{"compound": "Be_Ta in a-Ta39Al14N47", "system": "average over sites", "method": "r2SCAN", "remark": "a learned potential made the glass", "magnetic moment of Be [Bohr magnetons]": 0, "nearest-neighbour distance from Be [angstrom]": 1.66}
{"compound": "hexagonal hafnium (Hf)", "space_group": "P63/mmc", "system": "vacancy-mediated migration of beryllium, Hf-site substitutional–vacancy pair, vacancy also on the Hf site", "method": "r2SCAN", "magnetic moment of Be in the lowest-energy state [Bohr magnetons]": 0, "defect relaxation volume in the ground state [Å3]": -19.3, "shortest Be-Hf distance in the lowest-energy state [angstrom]": 2.96}
{"compound": "hexagonal vanadium aluminum carbide (V2AlC)", "space_group": "P63/mmc", "system": "vacancy-mediated migration of beryllium, Al-site substitutional–vacancy pair, vacancy also on the Al site", "method": "r2SCAN", "μ(Be) at the transition state [Bohr magnetons]": 0, "relaxation volume at the saddle point [Å3]": -2.8, "nearest beryllium-vanadium distance at the transition state [angstrom]": 2.68, "nearest beryllium-aluminum distance at the transition state [angstrom]": 2.75}